First-principles data

MACE-MPA-0+D3(BJ) (machine-learned potential) run on PtTiCa₂O₆ in C2/m, #12 finished: lowest q = 0 optical phonon frequency ν_opt (minus sign if imaginary) = -177.4 cm⁻¹
DFT-PBEsol run on Zr₃Sr₂BaO₉ in P3̄m1, #164, at the lattice parameters of BaSr₂Ti₃O₉ finished: lowest q = 0 optical phonon frequency ν_opt (minus sign if imaginary) = -243.0 cm⁻¹
AM05 run on ZrSiS in P4/nmm, #129, +1.6% uniaxial deformation along [100] finished: lowest q = 0 optical phonon frequency ν_opt (minus sign if imaginary) = 129.7 cm⁻¹
PET-OMat-S (machine-learned potential) run on V2RuNiSi2 in R3m finished: lowest q = 0 optical phonon frequency ν_opt (minus sign if imaginary) = 74.07 cm⁻¹